First-principles data

crystal; symmetry; case; theory; result
intermetallic SrNiAuCd; R3m; biaxially strained by +3% in the (11-20) plane; DFT (r2SCAN); "lattice parameter along the a axis 4.614 angstrom; c-axis length 16.22 angstrom; D_calc 7.819 g/cc; mean nearest-neighbour distance 2.724 angstrom; minimum first-shell coordination distance d_min of Sr 2.996 angstrom; longest Sr–X distance (X = first-shell neighbor) 3.716 angstrom"
Zn3SSe2; I-4m2; biaxially strained by +2.4% in the (001) plane; DFT (r2SCAN); "lattice parameter along the a axis 4.035 angstrom; c-axis length 16.23 angstrom; D_calc 4.855 g/cc; mean nearest-neighbour distance 2.416 angstrom; minimum first-shell coordination distance d_min of S 2.375 angstrom; longest S–X distance (X = first-shell neighbor) 2.375 angstrom"
Ga2AlN2P; Imm2; biaxially strained by +1% in the (100) plane; hybrid DFT (HSE06); "lattice parameter along the a axis 3.370 angstrom; length of lattice vector b 10.23 angstrom; c-axis length 4.837 angstrom; D_calc 4.489 g/cc; mean nearest-neighbour distance 2.001 angstrom; minimum first-shell coordination distance d_min of Ga 1.978 angstrom"
double perovskite MgLa2GeO6; -; -; hybrid DFT (HSE06); "lattice parameter along the a axis 5.514 angstrom; c-axis length 13.29 angstrom; D_calc 6.701 g/cc; mean nearest-neighbour distance 2.013 angstrom"
Mg2Cd2Hg2TeS5; C2; -; hybrid DFT (HSE06); "lattice parameter along the a axis 5.968 angstrom; length of lattice vector b 17.66 angstrom; c-axis length 5.967 angstrom; D_calc 5.085 g/cc; mean nearest-neighbour distance 2.532 angstrom; lattice angle β of the conventional cell 90.31 °"
lutetium scandium gold oxide LuScAu2O6; P2/m; -; DFT (r2SCAN); "lattice parameter along the a axis 6.458 angstrom; length of lattice vector b 3.228 angstrom; c-axis length 6.602 angstrom; D_calc 8.775 g/cc; mean nearest-neighbour distance 2.023 angstrom; lattice angle β of the conventional cell 102.6 °"
Al2BAs3; Imm2; biaxially strained by +1% in the (100) plane; DFT (PBEsol); "lattice parameter along the a axis 3.733 angstrom; length of lattice vector b 11.52 angstrom; c-axis length 5.514 angstrom; D_calc 4.057 g/cc; mean nearest-neighbour distance 2.222 angstrom; minimum first-shell coordination distance d_min of Al 2.430 angstrom"
intermetallic Ti2PtPdGa2; P-6m2; pressurized to 4 GPa; DFT (PBEsol); "lattice parameter along the a axis 4.346 angstrom; c-axis length 5.324 angstrom; D_calc 10.23 g/cc; mean nearest-neighbour distance 2.557 angstrom; minimum first-shell coordination distance d_min of Ti 2.654 angstrom; longest Ti–X distance (X = first-shell neighbor) 2.842 angstrom"